First-principles data

HSE06-D3(BJ)//r2SCAN+rVV10 predicts that tricarbonyl(trimethylenemethane)ruthenium adsorbed on a full inhibitor layer of butylphosphonic acid (bound by BuPO3H2 + OH* → PC4H10O3* + H2O; 5.4 per nm²), less one molecule per cell, on amorphous Al2O3 with 7.2×10¹⁴ OH/cm² (1.11 nm² cell) (remark: not checked against measurements; one patch of a glass that a learned potential made; the reference layer relaxed to a lower form; the slab has a lower form) has an adsorption energy for molecular (undissociated) adsorption, negative if favourable of -0.58 eV.
HSE06 on r2SCAN+rVV10 geometries predicts that wurtzite AlN doped with 16.7% Gd on the cation sites ((0001) film at -2% biaxial strain, one quasi-random Al40Gd8N48 cell, lowest unconstrained path found for polarization reversal in 48 formula units) (remark: not checked against measurements) has a ferroelectric switching barrier of 67.9 meV per formula unit.
r²SCAN predicts that the K interstitial in HfO2 (Pca21) has a closest potassium–oxygen distance, charge state +1 of 2.27 Å and a closest potassium–oxygen distance, charge state 0 of 2.28 Å.
r2SCAN+rVV10 predicts that the reaction AlCl3(g) → AlCl2* + Cl* (dissociative adsorption) at two neighbouring atoms of a step's edge (bare C and bare C) on stepped (0001) surface of 4H-SiC (bilayer step height), all other surface sites capped by H (2.62 nm² cell) (remark: this method missed its lab check on barriers; a higher saddle may lie on the way; a spin crossing wasn't calculated; the saddle covers only a later part of the step) has an activation energy from the start of the reaction path of 0.24 eV, a TS energy vs. separated reactants of -1.50 eV and a backward reaction barrier of 0.10 eV.
HSE06-D3(BJ)//r2SCAN+rVV10 gives the reaction BH3(g) + H* → BH2* + H2(g) (exchange with a surface group; the two bonds swap partners) at a surface Si atom that is rebonded to a step on H-terminated Si(001)-(2×1) stepped surface whose SB step edges are rebonded (4.73 nm² cell) (remark: not checked against measurements; other bonds change too) a ΔE_rxn from the separated reactants to the separated products of -0.79 eV, an E(adsorbed products) − E(separated reactants), before desorption of -0.87 eV and an E_des of the gaseous product of 0.08 eV.
RPBE//rev-vdW-DF2 gives the reaction Al(N(CH3)2)F2* → AlF2* + N(CH3)2* on Al/Ni-terminated NiAl(110) an energy barrier for the surface reaction from the adsorbed initial state of 0.88 eV and an apparent activation energy relative to the gas-phase reactant of -0.26 eV.
optB88-vdW//rev-vdW-DF2 gives Ti(N(CH3)2)2 adsorbed on N/Ti-terminated TiN(100) (remark: the same calculation in rev-vdW-DF2 missed its lab check) a formation energy relative to Ti(s), CH4(g), NH3(g) and H2(g) of 1.40 eV.
transition-state theory on rev-vdW-DF2//r2SCAN+rVV10 (no better than guessing on published processes) predicts that the initial uptake of bis(ethylcyclopentadienyl)ruthenium after the inhibitor 3-hexyne (100 Pa; a layer with a one-molecule gap in each cell wherever it stays) on bare Co(0001) versus methylated amorphous SiO2 (a model of SiOCH), with 2.8 Si-CH3 and 1.4 OH per nm² (precursor at 10 Pa) (remark: this method missed its lab check on sticking probabilities; first steps on ideal surfaces, not a film's selectivity; one patch of a glass that a learned potential made; the limits are for a further step that takes 1 s or no time; the slab may have a lower form; this approach missed its lab check on selectivity; uptake on Co(0001) is rough; uptake on SiOCH may be too high) has a lower bound on the uptake rate on Co(0001) relative to that on SiOCH at 150 °C, as log10 of 11.2 and an upper limit of the common logarithm of the uptake rate on Co(0001) divided by that on SiOCH, 150 °C of 14.1.